Computed values

- H-terminated Ge(110) (one H per surface Ge atom), etch step (*Ge)(*GeH)2GeH + H2O(g) + H2O(g) → (*Ge)(*GeH)2Ge(OH) + H2(g) + H2O(g) (H2O replacing H, with a second H2O as the proton's relay), 1.36 nm² cell: rev-vdW-DF2//r2SCAN+rVV10 (remark: r2SCAN+rVV10 missed its lab check on barriers) activation barrier relative to the adsorbed reactants 1.52 eV, E(TS) − E(separated reactants) 1.01 eV, ΔE‡_rev (adsorbed products → TS) 1.52 eV
- silanol-terminated SiO$_{2}$(101) in the α-cristobalite structure, α$_{OH}$ = 4.9 OH/nm² (single silanols only), reaction O-SiMe2(NMe2)* + HCOOH → O-SiMe2(O2CH)* + HNMe2 (co-reactant's ligand exchange; following O-H* + SiMe2(NMe2)2 → O-SiMe2(NMe2)* + HNMe2; the grafted Si is bonded to one O of the surface), 1.63 nm² cell: HSE06-D3(BJ)//r2SCAN+rVV10 (remark: r2SCAN+rVV10 missed its lab check on barriers; the saddle may be that of another motion) activation barrier relative to the adsorbed state 0.44 eV, apparent activation energy (TS relative to the separated reactants) 0.18 eV, ΔE‡_rev (adsorbed products) 0.91 eV, overall energy barrier including desorption (largest rise from any state to a later one) 0.44 eV
- amorphous Ta2O5 with 4.7 OH per nm², reaction O-H* + Ru(EtCp)(NC4H4) → O-Ru(EtCp)* + pyrrole (Ru(EtCp)(NC4H4) = (ethylcyclopentadienyl)(pyrrolyl)ruthenium), 1.27 nm² cell: ωB97M-V//r2SCAN+rVV10 (remark: r2SCAN+rVV10 missed its lab check on barriers; a lower path may exist; one patch of a glass that a learned potential made; the slab has a lower form) activation energy from the adsorbed state 1.46 eV, apparent barrier (transition state vs. separated reactants) -0.63 eV
- Si$_{0.5}$Ge$_{0.5}$(100)-2×1 capped with one F per dimer atom, etch step (*Ge)(*Si)SiF2 + HF(g) → (*Si)SiF3 + *GeH (HF breaking the Si-Ge back bond; once the site has reacted with 1 F2), at a site where one Si atom starts bonded to F at 1.59, F at 1.59, Si at 2.34, Ge at 2.38 Å, 1.22 nm² cell: rev-vdW-DF2//r2SCAN+rVV10 (remark: r2SCAN+rVV10 missed its lab check on barriers; one random arrangement of the alloy) activation barrier relative to the adsorbed state 1.40 eV, energy of the transition state relative to the isolated reactants 0.95 eV, activation barrier in the reverse direction 1.81 eV
- hydroxylated monoclinic HfO$_{2}$($\bar{1}$11) with 2.3 terminal OH, 2.3 bridging OH and 2.3 H$_{2}$O per nm², etch step *Hf + *OH + HF(g) + HF(g) → *Hf-F + HF(g) + H2O(g) (HF turning OH into H2O, with a second HF as the proton's relay), 1.31 nm² cell: RPBE//r2SCAN+rVV10 (remark: not checked against measurements; a barrierless path may exist; a higher saddle may lie on the way; a lower path may exist; the saddle covers only a later part of the step) energy barrier from the start of the reaction path 0.05 eV, energy of the transition state relative to the isolated reactants -1.42 eV
- otherwise H-covered Si(110), reaction SiH2Cl2(g) → SiH2Cl* + Cl* (dissociative adsorption) at two bonded surface atoms (bare Si and bare Si), 1.25 nm² cell: RPBE//r2SCAN+rVV10 (remark: r2SCAN+rVV10 missed its lab check on barriers) activation barrier relative to the adsorbed state 0.11 eV, apparent activation energy (TS relative to the separated reactants) 0.33 eV, ΔE‡_rev 1.66 eV, overall reaction barrier, maximum energy rise from any state to a subsequent state 0.33 eV
- H/GaN(0001), with the reaction site excluded from the H coverage, reaction NH3(g) + CH3* → NH2* + CH4(g) (exchange with a surface group; the molecule's H atom bonds to the surface group's C atom, and the rest of the molecule stays on the surface) at a surface In atom next to Ga, H on three top atoms in four, a neighbouring Ga bears H, 1.05 nm² cell: HSE06-D3(BJ)//r2SCAN+rVV10 (remark: not checked against measurements) activation barrier relative to the adsorbed state 1.55 eV, apparent activation energy (TS relative to the separated reactants) -0.36 eV, ΔE‡_rev (adsorbed products) 0.81 eV
- silicon-rich a-SiN:H ([H] = 13 at.%, cell composition Si$_{52}$N$_{56}$H$_{16}$), reaction Si-N + NH3 → Si-NH2 + H-N of one molecule with one Si-N bond, at the bond with the lowest transition state found: r2SCAN+rVV10 (remark: barely checked against measurements; the glass is a bond-switching model; probably about 0.2 eV too low, to judge by coupled cluster on molecules) activation energy relative to the molecule's lowest-energy state next to the bond 0.96 eV
- β-Si$_{3}$N$_{4}$(0001) bearing 6.0 NH$_{2}$ groups and 6.0 NH groups per nm², reaction N-Hf(NEtMe)3* + N2H4 → N-Hf(NEtMe)2(NHNH2)* + HNEtMe (co-reactant's ligand exchange; following N-H* + Hf(NEtMe)4 → N-Hf(NEtMe)3* + HNEtMe; the grafted Hf is bonded to one NH and one NH2 of the surface), 1.50 nm² cell: RPBE//r2SCAN+rVV10 (remark: r2SCAN+rVV10 missed its lab check on barriers; a higher saddle may lie on the way) activation barrier relative to the adsorbed state 1.30 eV, apparent activation energy (TS relative to the separated reactants) 0.95 eV, ΔE‡_rev (adsorbed products) 0.45 eV
- Al$_{2}$O$_{3}$ (amorphous, 7.2 surface F per nm²), reaction F* + SiMe3(NMe2) → NMe2* + SiMe3F (SiMe3(NMe2) = (dimethylamino)trimethylsilane), 1.11 nm² cell: r2SCAN+rVV10 (remark: this method missed its lab check on barriers; one patch of a glass that a learned potential made; other bonds change too; the slab has a lower form) activation energy from the adsorbed state 1.89 eV, apparent barrier (transition state vs. separated reactants) -0.02 eV
- β-ZrF4(100) with one added ZrF4 unit, ligand transfer F* + Hhfac → hfac* + HF, which hands hfac to the added Zr atom (originally bonded to 6 F), 1.54 nm² cell: rev-vdW-DF2//r2SCAN+rVV10 (remark: r2SCAN+rVV10 missed its lab check on barriers; a lower path may exist; the saddle may be that of another motion) activation barrier relative to the adsorbed state 1.04 eV, energy of the transition state relative to the isolated reactants 0.14 eV, barrier for the reverse step, starting from the adsorbed products 0.04 eV
- clean Ge(001)-2x1, reaction SiH4(g) → SiH3* + H* (dissociative adsorption; SiH3 goes to the Sn atom and H to the Ge atom) at the two atoms of one dimer (bare Ge and bare Sn), 2.56 nm² cell: r2SCAN+rVV10 (remark: this method missed its lab check on barriers; the saddle covers only part of the step) activation barrier relative to the adsorbed state 0.45 eV, apparent activation energy (TS relative to the separated reactants) 0.11 eV